{"formula": "tetragonal Mn2ZnAl", "sg": "P4/mmm", "xc": "DFT (r2SCAN)", "magnetic moment [μ_B/atom]": 1.53}
{"formula": "HfGaAl", "sg": "P4/nmm", "case": "(001) surface, 7.0 Å film", "xc": "DFT (r2SCAN)", "average DOS within approximately ±0.2 eV of the Fermi level [states/eV per atom]": 0.816}
{"formula": "tetragonal Zn6S2Se3Te", "sg": "P-4m2", "xc": "EV93", "calculated width of the largest electronic gap close to EF [eV]": 1.740, "calculated energy separation between the highest filled and lowest empty states [eV]": 1.740}
{"formula": "hexagonal Co2Al5", "sg": "P6_3/mmc", "case": "point defect Cd_Al (next to 10 Al and 3 Co), on 1 of 20 sublattice sites", "xc": "DFT (r2SCAN)", "length of lattice vector a [Å]": 7.675, "lattice constant c [Å]": 7.532, "mean dopant–neighbour distance over the 13 closest atoms [Å]": 2.850, "change in cell volume per atom [%]": 1.355}
{"formula": "monoclinic HgMg4SeTe4", "sg": "Cm", "xc": "DFT (PBEsol)", "mean atomic volume [Å^3/atom]": 32.1}
{"formula": "trigonal Au5CuSn6", "sg": "P-31m", "xc": "MACE-MPA-0 (machine-learned potential)", "bulk modulus K [GPa]": 74}
{"formula": "Nb3Mo13", "sg": "Pm-3m", "case": "Re substituting for Mo (site 3 of 4), 1 in 26", "xc": "WC", "average DOS within approximately ±0.4 eV of the Fermi level [states/eV per atom]": 0.522}
{"formula": "TaAs", "sg": "I41md", "case": "Hf substituting for Ta, 1 in 18", "xc": "hybrid DFT (HSE06)", "calculated energy separation between the highest filled and lowest empty states [eV]": 0.000}
{"formula": "monoclinic Zr6MoAg(100)", "sg": "C2/m", "case": "11.6 Å thick film", "xc": "DFT (r2SCAN)", "⟨dNN⟩ [Å]": 2.885, "distance between the top and bottom atomic planes of the slab [Å]": 9.584, "minimum interatomic distance [Å]": 2.723}
{"formula": "tetragonal Mg2OS", "sg": "I-42d", "xc": "DFT (PBEsol)", "elastic stiffness coefficient c44 [GPa]": 50.80, "VRH Poisson's ratio": 0.360, "longitudinal acoustic velocity (polycrystalline average) [km s⁻¹]": 6.869, "polycrystalline transverse sound velocity [km s⁻¹]": 3.212, "ΘD (elastic) [K]": 424.8}
{"formula": "rhombohedral Ti4Zr2C5", "sg": "R-3m", "case": "point defect v_C^{×} (5-fold site), supercell size: 33 atoms, reference: pure elements", "xc": "r2SCAN+D3(BJ)-ATM", "formation enthalpy [eV]": 2.62}
{"formula": "monoclinic K2PbSSe(010)", "sg": "P2_1/m", "case": "6.5 Å thick film", "xc": "HISS", "CBM depth below vacuum [eV]": 1.43}
{"formula": "Sb6SeTe8", "case": "point defect v_Sb^{×} (next to 1 Se and 5 Te) in a sheet, supercell size: 30 atoms, reference: pure elements", "xc": "DFT (LDA)", "remark": "doubtful: it includes the strain energy of another functional's geometry", "formation enthalpy [eV]": 1.73}
{"formula": "hexagonal NiCu", "sg": "P6_3/mmc", "case": "point defect v_Ni^{×}, 36-atom supercell, Cu-rich conditions", "xc": "r2SCAN+rVV10", "remark": "doubtful: it includes the strain energy of another functional's geometry", "formation enthalpy [eV]": 1.51}
{"formula": "In2GaTe3", "sg": "I4/mmm", "case": "(100) surface, 8.6 Å film", "xc": "DFT (LDA)", "remark": "doubtful: it includes the strain energy of another functional's geometry", "γ_surf [J m-2]": 0.42}
{"formula": "trigonal ordered Sr0.75Ca0.25Al2", "sg": "P3m1", "case": "point defect v_Al^{×} (site 1 of 4), supercell size: 36 atoms, reference: pure elements", "xc": "DFT (LDA)", "remark": "doubtful: it includes the strain energy of another functional's geometry", "formation enthalpy [eV]": 1.45}